{"compound": "Ag2In3(100)", "space_group": "C2/m", "system": "thickness t = 13.5 Å", "method": "r²SCAN+rVV10", "remark": "doubtful: it includes the strain energy of another functional's geometry", "surface formation energy [J m-2]": 0.64}
{"compound": "ordered Sc0.2In0.4Al0.4N", "space_group": "Cm", "method": "RPA@r²SCAN", "ΔE_f [eV per atom]": -0.93}
{"compound": "Zr3Ni2Si4", "space_group": "C2/m", "method": "r2SCAN meta-GGA", "ΔE_f [eV per atom]": -0.88}
{"compound": "Ta2MoRh9", "space_group": "P4/mmm", "system": "neutral Va_Mo, 48-atom supercell, referenced to the pure elements", "method": "MACE-MPA-0 (machine-learned potential)", "formation enthalpy [eV]": 2.13}
{"compound": "BaCuGe3", "space_group": "I4mm", "method": "r2SCAN meta-GGA", "lattice parameter along the a axis [Å]": 4.553, "unit-cell edge length c [Å]": 10.22, "ρ_calc [g/cc]": 6.563, "mean distance to the closest neighbouring atom [Å]": 2.710, "shortest interatomic distance d_min [Å]": 2.523}
{"compound": "CaWO4", "space_group": "I41/amd", "system": "F substituting for O, 1 in 24", "method": "r2SCAN meta-GGA", "energy of substitution [eV]": 0.92}
{"compound": "Ag2HgSiOTeSe2", "space_group": "Cm", "method": "SevenNet-0 (machine-learned potential)", "V/N [Å³/atom]": 25.8}
{"compound": "Sb12P2Se14Te7", "space_group": "R3", "system": "dopants far apart", "method": "DFT-LDA", "remark": "doubtful: it includes the strain energy of another functional's geometry", "E_int of the pair (< 0 for attraction) [eV]": -0.022}
{"compound": "BaLaAu2Zn2", "space_group": "P-3m1", "system": "Ga_Zn, 12.5% Ga substitution", "method": "GGA-PBEsol", "mean density of states in a window of roughly ±0.4 eV centred on E_F [states/eV per atom]": 0.704}
{"compound": "TiAl3Co2Cu4", "space_group": "Amm2", "method": "GGA-PBEsol", "magnetization M [μB per atom]": 0.08}
{"compound": "ordered Sn0.5GeSi1.5N4", "space_group": "R3m", "system": "Bi_Ge (4-fold site), 1 out of 4", "method": "N12", "remark": "doubtful", "total spin magnetic moment of the cell [Bohr magnetons]": 0.344, "largest local magnetic moment (spin contribution) [Bohr magnetons]": 0.096}
{"compound": "BaAl2Te4(101)", "space_group": "P4/nbm", "system": "thickness t = 10.5 Å", "method": "N12", "remark": "doubtful: the cells may differ in a second way, such as a distortion that only some of them made, so their differences needn't come from the stated change", "electron affinity (EA) [eV]": 3.18}
{"compound": "Ir2Ni5Ga", "space_group": "Fmmm", "system": "(110) surface, 6.3 Å film", "method": "r2SCAN meta-GGA", "mean density of states in a window of roughly ±0.2 eV centred on E_F [states/eV per atom]": 0.827, "spin polarisation of the electronic states near the Fermi level [%]": -34.60, "largest local magnetic moment (spin contribution) [Bohr magnetons]": 0.811}
{"compound": "Ca2Fe3RuSi2P2", "space_group": "C2", "method": "r2SCAN meta-GGA", "V/N [Å³/atom]": 15.1}
{"compound": "YTa3N6", "space_group": "P2_1/m", "method": "r2SCAN meta-GGA", "lattice parameter along the a axis [Å]": 8.531, "lattice constant b [Å]": 3.151, "unit-cell edge length c [Å]": 8.862, "lattice angle β of the conventional cell [deg]": 107.6}
{"compound": "Nb2PtSi2", "space_group": "C2/m", "system": "neutral Va_Pt, 30-atom host supercell", "method": "r2SCAN meta-GGA", "average displacement of first-nearest-neighbor atoms away from the defect site [Å]": -0.184, "maximum atomic displacement in the host lattice [Å]": 0.229}